r2SCAN predicts that Y6Pt13Ga4 in Im-3m has a N(E_F) including spin-orbit coupling of 0.27 per eV per atom.